Relaxed structures from a DFT study of cleavage through a sheet of Si on Ru sites in the (110) plane of RuAl (Pm-3m); 1.99 Si per nm² or 1 per 4 primitive cells of the plane, neutral cell, cut between atomic planes 2.11 Å apart, with Ru and Al outermost on both sides

They can include metastable forms, forms that only their symmetry keeps from distorting, and reference structures, such as a clean host or a free molecule. Many lattices were held, and may come from another functional. Learned potentials proposed many of the starting structures, and made any amorphous part.

A slab (28 Al, 27 Ru and 1 Si atoms, net moment 2.4 μB), relaxed in r2SCAN with the first 8 atoms held:
56
Lattice="5.9619 -4.2157 0 5.9619 4.2157 0 0 0 25.1" pbc="T T F"
Al 4.472 -2.108 12.574
Al 7.453 -2.108 12.574
Ru 0.001 0 12.574
Ru 2.982 0 12.574
Ru 5.962 0 12.574
Ru 8.943 0 12.574
Al 4.472 2.107 12.574
Al 7.453 2.107 12.574
Ru 5.962 -2.108 6.249
Ru 5.962 2.107 6.248
Ru 2.98 -2.108 6.254
Al 1.493 0 6.297
Al 4.47 -0.001 6.297
Al 7.455 -0.001 6.297
Al 10.432 0 6.297
Ru 2.983 2.107 6.254
Al 4.473 -2.108 8.35
Al 7.452 -2.108 8.35
Ru 0.001 0.001 8.371
Ru 2.982 0 8.376
Ru 5.962 -0.002 8.371
Ru 8.943 0 8.376
Al 4.475 2.107 8.353
Al 7.45 2.107 8.353
Ru 2.985 -2.108 10.456
Ru 5.962 -2.108 10.454
Ru 8.94 -2.108 10.456
Al 1.488 -0.003 10.469
Al 4.475 0.003 10.469
Al 7.45 0.003 10.469
Al 10.437 -0.003 10.469
Ru 5.962 2.107 10.458
Ru 3.006 -2.108 14.663
Ru 5.962 -2.108 14.708
Ru 8.919 -2.108 14.663
Al 1.482 -0.004 14.698
Al 4.481 0.003 14.698
Al 7.444 0.003 14.698
Al 10.443 -0.004 14.698
Ru 5.962 2.107 14.669
Al 4.419 2.107 16.683
Al 7.506 2.107 16.683
Al 4.464 -2.108 16.836
Al 7.461 -2.108 16.836
Ru 2.982 0 16.782
Ru 8.943 0 16.782
Ru 5.962 0.06 16.854
Ru 5.962 4.155 16.854
Si 5.962 2.107 18.809
Ru 5.962 -2.108 18.92
Al 4.406 -0.152 18.879
Al 7.519 -0.152 18.879
Al 1.558 0.152 18.879
Al 10.367 0.152 18.879
Ru 3.256 2.107 18.928
Ru 8.669 2.107 18.928

A periodic cell of the crystal with a sheet of the guest (Al28Ru27Si), relaxed in r2SCAN with its height free:
{"group": "C2/m", "cell": {"a": 8.431, "b": 11.924, "c": 14.928, "beta": 98.12}, "sites": [["Al", "8j", 0.0355, 0.3747, 0.1423], ["Al", "8j", 0.0378, 0.1305, 0.1514], ["Al", "8j", 0.1074, 0.1243, 0.43], ["Al", "8j", 0.1078, 0.3771, 0.4298], ["Al", "8j", 0.1787, 0.1239, 0.7159], ["Al", "8j", 0.1794, 0.3761, 0.716], ["Al", "8j", 0.2337, 0.3681, 0.0001], ["Ru", "2b", 0, 0.5, 0], ["Ru", "4g", 0, 0.2342, 0], ["Ru", "4i", 0.0706, 0.5, 0.2838], ["Ru", "4i", 0.0716, 0, 0.2866], ["Ru", "4i", 0.143, 0, 0.5725], ["Ru", "4i", 0.143, 0.5, 0.5728], ["Ru", "4i", 0.2068, 0, 0.8632], ["Ru", "4i", 0.2249, 0.5, 0.8635], ["Ru", "8j", 0.0724, 0.2523, 0.2892], ["Ru", "8j", 0.1431, 0.2503, 0.5722], ["Ru", "8j", 0.2143, 0.2499, 0.857], ["Si", "2a", 0, 0, 0]]}
